Crystal & System & Functional & Remark & Result \\
\hline
otherwise Cl-passivated Si(001)-(2 × 1) surface & reaction SiH3Cl(g) → SiH3* + Cl* (dissociative adsorption) at the two atoms of one dimer (bare Si and bare Si), simulation cell of area 2.36 nm² & transition-state theory on r2SCAN+rVV10 & this method missed its lab check on barriers & log10 of the rate constant of crossing the barrier in s⁻¹ (from the adsorbed state, 800 °C) 11.2; log10 of the rate constant of crossing the barrier in s⁻¹ (from the adsorbed state, 1000 °C) 11.4 \\
α-cristobalite SiO2(101) with 4.9 single silanols per nm² & reaction O-H* + SiMe3Cl → O-SiMe2Cl* + CH4 (first ligand exchange), 1.63 nm² cell & transition-state theory on rev-vdW-DF2//r2SCAN+rVV10 & r2SCAN+rVV10 missed its lab check on barriers; a lower path may exist; other bonds change too & log10 of the rate constant of crossing the barrier in s⁻¹ (from the adsorbed state, 300 °C) -3.9; log10 of the rate constant of crossing the barrier in s⁻¹ (from the adsorbed state, 400 °C) -1.6 \\
hydrogen-terminated Si(001)-2×1 surface & reaction GeCl2(g) + H* → GeHCl2* (insertion in a surface bond) at a surface Ge atom next to Si, simulation cell of area 2.36 nm² & transition-state theory on r2SCAN+rVV10 & not checked against measurements & log10 of the rate constant of crossing the barrier in s⁻¹ (from the adsorbed state, 800 °C) 6.9; log10 of the rate constant of crossing the barrier in s⁻¹ (from the adsorbed state, 1000 °C) 7.8 \\
β-Si3N4(0001) with 6.0 F and 6.0 NH per nm² & ligand transfer F* + Sn(acac)2 → acac* + SnF(acac), which hands acac to a top Si atom (originally bonded to 3 N and 1 F), 1.50 nm² cell & transition-state theory on HSE06-D3(BJ)//r2SCAN+rVV10 & r2SCAN+rVV10 missed its lab check on barriers; a lower path may exist & log10 of the rate constant of crossing the barrier in s⁻¹ (from the adsorbed state, 150 °C) -11.9; log10 of the rate constant of crossing the barrier in s⁻¹ (from the adsorbed state, 250 °C) -7.1; log10 of the rate constant of crossing the barrier in s⁻¹ (from the adsorbed state, 350 °C) -3.9 \\